Calculated properties

1. Cs2BeS2 in P21/c: r²SCAN+rVV10 shifted to the HSE06 gap index of refraction at 589 nm almost perpendicular to the ab-plane 1.91, refractive index at 589 nm for light polarized along b 1.93, index of refraction at 4° to the a-axis for a wavelength of 589 nm 1.97
2. Ca5Ga2Sn in I4/mcm: DFT (r2SCAN) Ca 3d contribution to N(E_F) in states per eV per Ca atom 0.39, Ga 4s contribution to N(E_F) in states per eV per Ga atom 0.007, Ga 4p contribution to N(E_F) in states per eV per Ga atom 0.80, Sn 5s contribution to N(E_F) in states per eV per Sn atom 0.008, Sn 5p contribution to N(E_F) in states per eV per Sn atom 0.24
3. Mn23FeO32 in P-1: r²SCAN+U electron effective mass for density of states calculations 2.1 m_e, effective density of states in the conduction band at room temperature 7.9e+19 per cm³, splitting between the lowest CB and the next like-spin CB 0.09 eV, energy of the opposite-spin conduction band minimum above the CBM 0.03 eV, hole effective mass m_p* 3.8 m_e, hole density-of-states effective mass 3.0 m_e
4. TiCuP in Pnma: DFT (r2SCAN) mean Bader basin volume V_Bader of Ti 10.2 Å3, mean Bader basin volume V_Bader of Cu 11.5 Å3, mean Bader basin volume V_Bader of P 17.5 Å3